Computed values

r²SCAN molecular dynamics gives the recoil ejection of Cl from the surface of initially clean Si(100)-p(2×2) (asymmetric dimers) with 1.7 HCl/nm² added (kick along the outward normal to the Cl atom, which has 1 Cl-Si bond to the surface and is outermost, 1.18 nm² cell at 0 K, one trajectory after a recoil of 5.04 eV) a height of the Cl atom above its initial position at 10.16 fs of 0.51 Å, a height of the Cl atom above its initial position at 22.47 fs of 1.04 Å, a height of the Cl atom above its initial position at 35.67 fs of 1.50 Å, a height of the Cl atom above its initial position at 55.47 fs of 2.04 Å and a height of the Cl atom above its initial position at 77.47 fs of 2.51 Å.